First-principles data

When a surface Al atom (bonded to 5 O, and to F of the adsorbate; 5.5 Å below the adsorbate-free surface's top heavy atom) beside reacted HF (split into F (on Al) and H (on O)) on F/a-Al<sub>2</sub>O<sub>3</sub> at 7.2 F atoms nm⁻² (0.90 nm⁻² coverage) is calculated with PBEsol ΔSCF on r²SCAN+rVV10 geometries (remark: its lab check passed, but had no case like this; one small patch, and a learned potential made the glass; the surface is metastable, as it has a lower form; other products may be lower), the ΔE<sub>B</sub>(Al 2p3/2) relative to the substrate line is -0.02 eV.